First-principles data

[rev-vdW-DF2] OH-terminated α-Al2O3(0001) with 15.3 bridging OH nm⁻², band of the bend of OH bonded to two Al (the highest in wavenumber of 3 such; 5 modes per cell) at the reacting site before the step Ru(dmbd)(CO)3 → Ru(dmbd)(CO)2* + CO (dmbd = 2,3-dimethylbutadiene), 1.4 nm² cell (remark: not checked against measurements): IR intensity per cell with the field normal to the surface = 31 km/mol
[LAK on r2SCAN geometries] non-crystalline In–Ga–Zn oxide with [In]:[Ga]:[Zn] = 1:2:1, hydroxyl's O at interstitial H (charge +1) (remark: such values missed their lab check; a learned potential made the glass; some sites include a lasting rearrangement of the glass): 3-site mean of the magnitude of C_Q = eQV_zz/h for O-17 bound to 2 In and 1 Zn = 6.30 MHz, 5-site mean of the magnitude of C_Q = eQV_zz/h for O-17 bound to 1 In and 1 Ga = 5.71 MHz, ¹⁷O quadrupole coupling constant magnitude C_Q averaged over the 3 sites where the ¹⁷O bonds to 1 In, 1 Ga and 1 Zn = 5.51 MHz
[r2SCAN on rescaled PBEsol geometries] Fe (Im-3m), cleavage fracture on a (100) plane decorated with Sn_Fe substitutional defects, 3.22 Sn per nm² or 1 per 4 primitive cells of the plane, neutral cell, cut between atomic planes 1.39 Å apart (remark: the same calculation in PBEsol missed its lab check): change in relaxed work of separation per Sn atom (bulk-to-surface segregation energy, negative if embrittling) = -1.81 eV, change in relaxed work of separation ΔW_sep/W_sep,0 relative to the pure crystal = -18.5 %
[detailed balance with unit sticking on rev-vdW-DF2] CH3CH2CH2CH3 adsorbate on Al/Cu-terminated θ-phase CuAl2(101) (remark: this method missed its lab check on binding energies): log10 of the thermal desorption rate constant k_des in s⁻¹ at 200 °C = 12.1, log10 of the thermal desorption rate constant k_des in s⁻¹ at 300 °C = 12.6, log10 of the thermal desorption rate constant k_des in s⁻¹ at 400 °C = 12.9